With PBEsol, we obtain for WMoN₃F₃ (Cm, no. 8) (+2.4% (100) biaxial strain) a length of lattice vector a of 7.777 Å, a b of 8.176 Å, a c-axis length of 4.038 Å, a mass density of 4.900 g/cm³, a mean nearest-neighbour distance of 1.859 Å and a smallest first-neighbour distance of nitrogen of 1.696 Å.

With r2SCAN+D3(BJ)-ATM, we obtain for δ-GaSe (P6₃mc, no. 186) (-1.2% (0001) biaxial strain) a lowest ω_opt(Γ) (< 0 if imaginary) of 11.67 1/cm, a relative permittivity εr (electronic contribution, averaged over directions) of 6.705 and a directionally averaged long-wavelength refractive index of 2.590. As measured, unstrained GaSe (phase not stated) has an electronic permittivity of 7 (single crystal, optical dielectric constant) and a refractive index of 3 (at 514 nm, coarsely rounded value).